Calculated properties

TaNb₁₂Al₃ (#47) was studied in r²SCAN, where its E_f equals -0.19 eV/atom. Within r²SCAN, La₂PdGa₇ (#99) is found to have a Re εr at 633 nm wavelength of -4.8 and an absorptive part ε2 of the complex permittivity for 633 nm light of 28. ScPd₂Sb (#139) was studied in r²SCAN, where its D(EF) equals 0.19 per eV per atom. Sc2PuCl6 (C2/m) was studied in r²SCAN+rVV10, where its average partial charge on scandium by Bader partitioning equals 1.67 e, its average partial charge on plutonium by Bader partitioning equals 1.25 e and its average partial charge on chlorine by Bader partitioning equals -0.76 e.